Computed values

amorphous InGaZnO₄, O atom (bonded to 1 In, 1 Ga and 2 Zn; 3.55 Å from the defect) at interstitial H (charge -1; as H on metal; nearest metals Ga at 1.6 Å, Ga at 2.6 Å, In at 2.7 Å, Zn at 2.9 Å and Ga at 3.0 Å)
functional: DFT-r2SCAN
remark: not checked against measurements; a learned potential made the glass; usually not the lowest form at this charge; without the cell's charged background, about 0.2 eV higher per unit of positive charge; with the core hole its sign may differ
initial-state O 1s core-level binding energy shift relative to the O average in the defect-free film: -0.23 eV
defect-induced initial-state shift in the O 1s binding energy of the same atom: -0.17 eV